First-principles data

Within r2SCAN+U, MoO$_{2}$V (space group Pc, No. 7) is found to have a bulk modulus K of 153 GPa.
Within r²SCAN, Au$_{12}$Ba$_{2}$Ge$_{7}$ (space group P-3, No. 147) is found to have a shear modulus G of 18 GPa and a Young's modulus of 51 GPa.
SrVN2 (space group P4/nmm) was studied in r2SCAN+rVV10, where its net spin moment equals 0.00 μ_B/atom.
Within r²SCAN, BiNb$_{4}$Ta (space group Pmmn, No. 59) is found to have a formation energy per atom of 0.09 eV/atom.
CoCuS$_{2}$ (space group I-42d, No. 122) was studied in r²SCAN, where its formation energy per atom equals -0.40 eV/atom.
DyO$_{6}$Rb$_{3}$Sc$_{2}$ (space group P6$_{3}$/mcm, No. 193) was studied in HSE, where its cell volume per atom equals 15.4 A^3/atom.
Within r²SCAN, MgRuAl2 (space group P4/mmm) is found to have a bulk modulus K of 110 GPa.
Within HSE, As$_{6}$BeSi$_{3}$Zn$_{2}$ (space group Fdd2, No. 43) is found to have a calculated band gap of 1.68 eV.
FNb$_{3}$O$_{12}$P$_{2}$ (space group P2$_{1}$/c, No. 14) was studied in HSE, where its calculated direct gap E$_{g}$^dir equals 3.94 eV and its calculated band gap with SOC equals 3.94 eV.
Within HSEsol, Cd$_{3}$Cs$_{2}$Te$_{4}$ (space group Ibam, No. 72) is found to have a calculated band gap of 2.40 eV. Experiment gives it a band gap of 2.45 eV (single crystal, direct, undoped).
MnSiAsSe (space group I4/m) was studied in r²SCAN, where its net spin moment equals 0.00 μ_B/atom.
Within r²SCAN, dilute-limit O incorporation in C$_{2}$Ta$_{2}$W (space group Pnma, No. 62) is found to have a solution energy of O on the C site of -2.16 eV, a heat of solution of oxygen on the carbon sublattice at the solubility limit of 1.76 eV and an O_C defect relaxation volume ΔV$_{rel}$ of -0.5 Å^3.
Within r²SCAN, Ta4B4Sb (space group Immm) is found to have a formation energy per atom of -0.68 eV/atom.
FeMo$_{20}$Si$_{42}$ (space group P2, No. 3) was studied in r²SCAN (remark: the magnetic order is undecided), where its net spin moment equals 0.03 μ_B/atom.
As$_{2}$MgO$_{10}$Ti$_{2}$ (space group P2$_{1}$/c, No. 14) was studied in r2SCAN+rVV10, where its energy separation to the next conduction band at the CBM equals 0.20 eV, its minimum splitting between the top two valence bands near the VBM equals 0.00 eV, its lowest hole effective mass in any crystal direction equals 2.00 m₀, its maximum eigenvalue of the hole effective-mass tensor equals 15.84 m₀, its abs(E$_{v}$↑ − E$_{v}$↓) equals 0.00 eV and its splitting between the top two valence bands at the VBM equals 0.01 eV.
Within r²SCAN, O$_{5}$Ti$_{2}$Tl$_{2}$ (space group Pbam, No. 55) is found to have a mean surface energy of the equilibrium morphology of 0.31 J/m^2, a fraction of the Wulff shape covered by the predominant {hkl} family of 66 %, a flatness of the Wulff polyhedron of 1.65, an elongation of the Wulff shape of 1.22, an equilibrium morphology sphericity of 0.82 and an E$_{f}$ of a 5 nm nanoparticle of -2.335 eV/atom.
Within r²SCAN, the (001) surface of Ca8W7TeO32 (space group P-4) is found to have a surface energy σ of 0.58 J/m^2.
GePd$_{2}$Sb (space group P2$_{1}$/m, No. 11) was studied in r²SCAN, where its net spin moment equals 0.00 μ_B/atom.
Within r²SCAN, the (123) surface of Tm3Pt2Ga9 (space group Immm) is found to have a surface energy σ of 1.18 J/m^2.
Within DFT-LDA, Al$_{3}$Nb$_{2}$Os (space group P6$_{3}$/mmc, No. 194) is found to have a shear modulus G of 103 GPa and a Young's modulus of 263 GPa.
Within HSE, Al$_{3}$CrFeMnSi$_{3}$ (space group C2/m, No. 12) is found to have a calculated direct gap E$_{g}$^dir of 1.54 eV.
CClIY$_{2}$ (space group P321, No. 150) was studied in r2SCAN+rVV10, where its cell volume per atom equals 24.9 A^3/atom.
C$_{3}$SbScZr$_{3}$ (space group P6$_{3}$mc, No. 186) was studied in r²SCAN, where its calculated density equals 6.38 g/cc, its crystal binding energy relative to isolated atoms equals 6.77 eV/atom and its N(E$_{F}$) equals 0.322 per eV per atom.
Within HSE, In2AsO4I (space group No. 2) is found to have a calculated band gap of 3.01 eV.